(111) face of bare silver, ordered monolayer of the phosphonic acid C6H2F5O3P (R-PO(OH)2 → RPO3H* + ½ H2, R = pentafluorophenyl), molecules packed at 3.47 per nm², 2 to a cell by rev-vdW-DF2 (remark: this kind of calculation missed its lab check; such changes were mostly too negative) → overlayer-induced change in work function ΔW 1.09 eV